Simulation summary

PET-OMat-S (machine-learned potential) predicts that intermetallic TiFeCo4 [F-43m, No. 216] has a G_VRH of 67.84 GPa, a polycrystalline Young's modulus (Hill) of 179.7 GPa, an elastic stiffness coefficient c11 of 241.4 GPa, an elastic stiffness coefficient c12 of 135.0 GPa, an elastic stiffness coefficient c44 of 79.81 GPa and a ν_VRH of 0.324.